Calculated properties

With RPBE, we obtain for Ta2Nb4C3N3 (P3m1) a density of states within about 0.4 eV of the Fermi energy of 0.388 states/eV per atom. With GGA-PBE, we obtain for HfTiO4 (P2_1/m) a shortest interatomic distance of 1.756 angstrom. Experiment gives CdO (Fm-3m) a mean surface energy of 0.5 J/m² (rough surface enthalpy from heat of dissolution of powder, heat of solution calorimetry). Calculations on the (110) surface of CdO (Fm-3m) (10.1 Å film) with LAK (remark: doubtful: it includes the strain energy of another functional's geometry) yield a surface energy σ of 1.42 J/m^2. Calculations on the (10-10) InN surface (9.2 Å film) with HSE06 hybrid DFT yield a VBM depth below vacuum of 5.68 eV.